First-principles data

When Pt (3 1 1) (4.7 Å film) is calculated with DFT (PBEsol), the surface energy γ is 2.10 J/m². When Pt (Fm-3m) is measured, the mean surface energy is 2.28 J/m² (at the melting point). We ran r2SCAN+SOC on monoclinic Ba2InPPb (0 1 0) in P21/m (9.5 Å film) (remark: doubtful: it includes the strain energy of another functional's geometry) and found that its surface energy γ is 0.63 J/m².